clean (100) surface of MgO, surface Mg atom (bonded to 5 O, and to Cl of the adsorbate; 0.1 Å above the adsorbate-free surface's top heavy atom; one of 4 alike) beside intact adsorbed ZrCl4, surface coverage 0.71 nm⁻² by HSE06 ΔSCF on r²SCAN+rVV10 geometries (remark: its lab check passed, but had no case like this; a bond of the surface opens) -> Mg 2p3/2 CLS relative to the substrate component 0.94 eV